{"compound": "V2MnSi", "space_group": "Fm-3m", "method": "GGA-PBEsol", "ΔEf [eV per atom]": -0.29}
{"compound": "NbLi", "space_group": "Pm-3m", "method": "DFT-LDA", "ΔEf [eV per atom]": 0.66}